HSE06-D3(BJ) on r2SCAN+rVV10 geometries predicts that free-standing monolayer h-BN with a 16-atom hole (four rings, fused as in pyrene) whose 10 rim atoms each carry one H (in a periodic sheet of 122 atoms) has a calculated gap between the filled and empty levels at Γ of 5.79 eV.

HSE06-D3(BJ) on r2SCAN+rVV10 geometries gives one oxygen atom on free-standing monolayer hexagonal BN with a 21.8° tilt boundary made of pentagons and heptagons, with B–B bonds (final site on arrival from beneath the relaxed defect, whose faces are inequivalent and one called upper) (remark: the gap may be that of the cell's other boundary) a calculated E_gap(Γ) for a sheet supercell of 96 atoms of 4.26 eV.

HSE06-D3(BJ) on r2SCAN+rVV10 geometries predicts that one Se atom on a suspended h-BN monolayer with a V_B whose 3 rim atoms are O-substituted (TS geometry for crossing the membrane) (remark: bonds of the sheet break open) has a calculated E_gap(Γ) for a sheet supercell of 71 atoms of 3.63 eV.